Calculations on MgZn4S4Se (R3m) ((0001) plane strained biaxially by +1%) with r2SCAN yield a strain along the (0001) plane normal of -0.631 %.
Calculations on ilmenite NaNbO3 ((0001) plane strained biaxially by -1%) with r2SCAN yield a strain along the (0001) plane normal of 0.643 %.
With r²SCAN+rVV10, we obtain for 3R graphite (C) ((0001) plane strained biaxially by -2.4%) a strain along the (0001) plane normal of -0.627 %.
Calculations on Mo2GaC MAX phase (P63/mmc) (-1% biaxial strain in the (0001) plane) with r2SCAN yield a strain along the (0001) plane normal of 1.093 %.
With r2SCAN, we obtain for Ni3Sn (P6_3/mmc) ((0001) plane strained biaxially by -0.8%) a strain along the (0001) plane normal of 0.588 %.
Calculations on Li7TaO6 (R3) ((0001) plane strained biaxially by -2.4%) with r2SCAN yield a strain along the (0001) plane normal of 1.683 %.
Calculations on TlSiS3 (P-31m) ((0001) plane strained biaxially by +1.5%) with r²SCAN+D3(BJ) yield a strain along the (0001) plane normal of -0.754 %.
Calculations on Ir4Ni (R-3m) ((0001) plane strained biaxially by -1%) with r2SCAN yield a strain along the (0001) plane normal of 0.586 %.